First-principles data

Crystal & Theory & Remark & Mass density (ρ) [g/cm3] & E [GPa] & avg. CN of cations & Mean bond length [Å] & Energy of formation [eV per atom] \\
\hline
glassy Zn₀.₅Si₀.₂₅W₀.₂Ge₀.₀₅O₁.₇ & r2SCAN+rVV10 & a learned potential made the glass & 4.866 & 58.9 & 4.35 & 1.855 & -2.17 \\